crystal	system	functional	remark	result
α-cristobalite SiO<sub>2</sub>(101) surface with 4.9 single silanols/nm²	etch step (*NH)(*O)2SiF + CH3F(g) → (*NH)(*O)SiF2 + *OCH3 (CH3F breaking the Si-O back bond; NH in place of one of the site's O neighbours), 1.63 nm² slab model	r²SCAN+rVV10	this method missed its lab check on barriers	ΔE‡ relative to the adsorbed reactants 3.30 eV; TS energy relative to isolated reactants 2.84 eV; reverse barrier 1.85 eV
Si(100)-(2×1), with one H on each dimer atom	reaction MoCl5 → MoCl4* + Cl* (opening one of the surface's Si-Si bonds), 1.18 nm² cell	HSE06-D3(BJ)//r²SCAN+rVV10	r2SCAN+rVV10 missed its lab check on barriers; a lower path may exist	transition-state energy relative to the adsorbed state 0.99 eV; E<sub>TS</sub> relative to the separated reactants -0.01 eV